According to PET-MAD-S 1.6 (machine-learned potential), La2SbO2 in #139 has a cell volume per atom of 22.8 Å³/atom. According to r2SCAN, Fe3Pt2Ni in C2/m (remark: without LO-TO splitting) has a highest phonon wavenumber at q = 0 (without LO–TO splitting) of 269 cm⁻¹. At the SCAN+rVV10 level, Zn2PdAgTi8 in #139 shows a cell volume per atom of 16.1 Å³/atom. At the r2SCAN+SOC level, ZnIrTaMg(110) in #216 (d_slab = 8.9 Å) shows a calculated electronic band gap of 0.00 eV. According to PBEsol, Zr4Ta2NbVGe4 in C2/m has a DOS within ~0.4 eV of E_F of 0.541 states/eV per atom and an energy relative to the composition-weighted average of Zr2TaNbGe2 and Zr2TaVGe2 in their Immm forms of 8.509 meV atom⁻¹. At the HSE06 level, Rh4Co3FeAs8 in #8 shows a DOS within ~0.4 eV of E_F of 0.336 states/eV per atom. According to HSE06, Li substituting for Sn in Cd3SnSe4 in I-42m (1 in 4) has a calculated E_LUMO − E_HOMO of 0.000 eV. According to SCAN+rVV10, Cr2W3MoNb2N4 in #107 has a magnetic moment per atom of 0.27 μ_B/atom.